DFT results

PBE0-1/3 gives haydeeite (MgH6Cu3O6Cl2) (remark: doubtful) a theoretical largest spacing between adjacent energy levels near the Fermi level of 6.102 eV.
DD-RSH-CAM+SOC predicts that ordered Ba0.5Sr0.5Ga2O4 (P-31m, trigonal) has a theoretical largest spacing between adjacent energy levels near the Fermi level of 6.524 eV and a theoretical electronic gap between occupied and empty levels of 6.524 eV.
PBEsol gives Ge at the As position (next to 2 Al and 2 Ga) in Ga2AlAs3 (I-4m2, tetragonal) (under -1.2% of biaxial strain in the (001) plane, 16.7% Ge) a theoretical largest spacing between adjacent energy levels near the Fermi level of 0.637 eV and a theoretical electronic gap between occupied and empty levels of 0.000 eV.
HSE06 predicts that a neutral Co vacancy defect (7-fold site) in Nb4Co5Sb5 (I-4, tetragonal) (28-atom cell) has a theoretical largest spacing between adjacent energy levels near the Fermi level of 0.863 eV and a theoretical electronic gap between occupied and empty levels of 0.000 eV.
SCAN predicts that Sb at the Mg position in SrMg2H6 (P4/mmm, tetragonal) (1 in 8) has a theoretical largest spacing between adjacent energy levels near the Fermi level of 1.929 eV and a theoretical electronic gap between occupied and empty levels of 0.500 eV.
HSE06 predicts that Zn at the Al position (site 4 of 4) in GaAl2As3 (Pm, monoclinic) (25% Zn) has a theoretical largest spacing between adjacent energy levels near the Fermi level of 1.646 eV and a theoretical electronic gap between occupied and empty levels of 0.000 eV.
PBEsol0 predicts that a neutral Cl self-interstitial in K3YCl6 (R-3, rhombohedral) (30-atom cell) has a theoretical largest spacing between adjacent energy levels near the Fermi level of 4.260 eV, a theoretical electronic gap between occupied and empty levels of 2.696 eV, a net μ_spin per cell of 1 μ_B and a maximum atom-resolved spin moment of 0.443 μ_B.
HISS predicts that mercury tetraborate (HgB4O7) (Pmn21, orthorhombic) (remark: doubtful) has a theoretical largest spacing between adjacent energy levels near the Fermi level of 4.559 eV.
LDA gives Ga2AlP3 (Cc) a theoretical largest spacing between adjacent energy levels near the Fermi level of 1.494 eV and a theoretical electronic gap between occupied and empty levels of 1.494 eV.
HSE06 predicts that N at the O position (next to 2 Bi and 1 In) in InBiO4 (P2/c, monoclinic) (1 in 16) has a theoretical largest spacing between adjacent energy levels near the Fermi level of 0.831 eV, a theoretical electronic gap between occupied and empty levels of 0.831 eV, a net μ_spin per cell of 1 μ_B and a maximum atom-resolved spin moment of 0.857 μ_B.
DD-RSH-CAM predicts that As substituting for O (site 1 of 3) in Ca2Al2O5 (Ima2) (10% As) (remark: doubtful) has a theoretical largest spacing between adjacent energy levels near the Fermi level of 2.822 eV.
HSE06 predicts that N substituting for O in CdCoC2O6 (R-3) (1 in 24) (remark: doubtful) has a theoretical largest spacing between adjacent energy levels near the Fermi level of 2.712 eV.